First-principles data

With DFT (LDA), we obtain for BaCa2Al [P4/mmm] (on the lattice of BaCa2Mg) a calculated band gap of 0.00 eV.
With DFT-r2SCAN, we obtain for 27R-SiC (uniaxially strained by -1.5% along [1$\bar{1}$00]) a lowest optical phonon at the zone centre (negative if imaginary) of 102.4 cm⁻¹.
Calculations on NaAuC$_2$ [P$\bar{6}$m2] with MS2 yield a volume of 21.7 Å³ per atom.
Calculations on In$_2$SiSTe$_2$ [Fmm2] with r2SCAN-L yield a density of states within about 0.4 eV of the Fermi level of 0.433 states/eV per atom.
Calculations on TaCo$_4$Al$_5$ [P4/mmm] with DFT-HSE06 (remark: doubtful: it includes the strain energy of another functional's geometry) yield a formation energy of -0.42 eV per atom.
Calculations on KRbI$_2$O$_6$ [Pm] with MACE-MPA-0 (machine-learned potential) yield a formation energy of -1.16 eV per atom.
Calculations on MgHg3ZnTe5 [R3m] (at 6 GPa) with DFT-r2SCAN yield a change in volume of -10.65 %.
With optB88-vdW, we obtain for SrCa$_2$Se$_3$ [P$\bar{3}$m1] a mean electron effective mass of 0.38 electron masses.
As measured, KAlO2 (Pbca) has a formation enthalpy of -2.956 eV/atom (298 K). With MACE-MPA-0 (machine-learned potential), we obtain for KAlO$_2$ [Pna2$_1$] a formation energy of -2.70 eV per atom.
With DFT-HSE06, we obtain for BaHgZn$_2$Ga [Imm2] (at p = 2 GPa) a lowest optical phonon at the zone centre (negative if imaginary) of 47.00 cm⁻¹.
With DFT-r2SCAN, we obtain for Ba$_3$Ca$_2$SnS$_6$ [C2] a calculated band gap of 2.10 eV.
With DFT-PBEsol, we obtain for Cs$_2$TlInI$_4$ [P2/m] a lowest optical phonon at the zone centre (negative if imaginary) of 13.18 cm⁻¹, a mean electronic relative permittivity of 4.177 and a long-wavelength refractive index (mean over directions) of 2.044.